DFT results

1. AlN, complex of Be on the Al site and Ti on the Al site, charge +1, spin 1/2, about Cs symmetry, nucleus: N with 4 Al at 1.89 to 1.90 Å, 2.89 Å from the atom with the most spin, mean of 2 alike: PBEsol on HSE06 geometries ¹⁴N isotropic hyperfine coupling constant 2.31 MHz, ¹⁴N anisotropic hyperfine constant b (A∥ = a + 2b) 3.04 MHz, ¹⁴N nuclear quadrupole coupling constant 0.32 MHz, ∫(ρ↑ − ρ↓) dV over the atom's Voronoi cell 0.057 electrons
2. GaN, Rh interstitial, charge +1, spin 1, about C3v symmetry, nucleus: N with 4 Ga at 1.94 to 1.95 Å, 5.52 Å from the atom with the most spin, mean of 3 alike: r2SCAN on HSE06 geometries (remark: in a test radical the isotropic part was over 25% off the all-electron value) ¹⁴N isotropic hyperfine coupling constant 1.54 MHz, ¹⁴N anisotropic hyperfine constant b (A∥ = a + 2b) 0.21 MHz